Simulation summary

amorphous In-Ga-Zn-O (In:Ga:Zn = 1:3:6), Zn atom (bonded to 5 O; to 4 O without the defect; 2.75 Å from the defect) at interstitial H (charge -1; as a hydroxyl; nearest metals Zn at 2.6 Å, Zn at 2.6 Å, Zn at 2.6 Å, Ga at 2.7 Å and Zn at 2.7 Å); r2SCAN (remark: not checked against measurements; a learned potential made the glass; metals trap two of the electrons, and in HSE06 such forms are almost never as stable as charge +1; includes a lasting rearrangement of the glass; without the cell's charged background, about 0.2 eV higher per unit of positive charge; with the core hole its sign may differ); initial-state Zn 1s core-level binding energy shift relative to the Zn average in the defect-free film -0.07 eV; defect-induced initial-state shift in the Zn 1s binding energy of the same atom -0.42 eV
amorphous In-Ga-Zn-O (In:Ga:Zn = 1:1:2), Zn atom (bonded to 5 O; 2.68 Å from the defect) at an O vacancy (charge +2; the missing O was bonded to 4 Zn; nearest metals Zn at 1.9 Å, Zn at 2.2 Å, Zn at 2.4 Å, Zn at 2.7 Å and Zn at 2.9 Å); r2SCAN (remark: not checked against measurements; a learned potential made the glass; without the cell's charged background, about 0.2 eV higher per unit of positive charge; with the core hole its sign may differ); initial-state Zn 1s core-level binding energy shift relative to the Zn average in the defect-free film 0.44 eV; defect-induced initial-state shift in the Zn 1s binding energy of the same atom 0.08 eV
amorphous In-Ga-Zn oxide (In:Ga:Zn = 2:1:3), Zn atom (bonded to 4 O; 3.74 Å from the defect) at interstitial H (charge -1; as H on metal; nearest metals Zn at 1.7 Å, Ga at 1.8 Å, In at 2.6 Å, Ga at 3.0 Å and Zn at 3.0 Å); r2SCAN (remark: not checked against measurements; a learned potential made the glass; usually not the lowest form at this charge; without the cell's charged background, about 0.2 eV higher per unit of positive charge; with the core hole its sign may differ); initial-state Zn 1s core-level binding energy shift relative to the Zn average in the defect-free film 0.28 eV; defect-induced initial-state shift in the Zn 1s binding energy of the same atom -0.16 eV
amorphous In-Ga-Zn-O (In:Ga:Zn = 1:3:2), Zn atom (bonded to 4 O; 3.98 Å from the defect) at an O vacancy holding one H (charge -1; as H on metal; the missing O was bonded to 2 Ga and 2 Zn; nearest metals Ga at 1.8 Å, Zn at 2.2 Å, Ga at 2.4 Å, Zn at 3.3 Å and Ga at 3.6 Å); r2SCAN (remark: not checked against measurements; a learned potential made the glass; metals trap two of the electrons, and in HSE06 such forms are almost never as stable as charge +1; without the cell's charged background, about 0.2 eV higher per unit of positive charge; with the core hole its sign may differ); initial-state Zn 1s core-level binding energy shift relative to the Zn average in the defect-free film 0.27 eV; defect-induced initial-state shift in the Zn 1s binding energy of the same atom 0.02 eV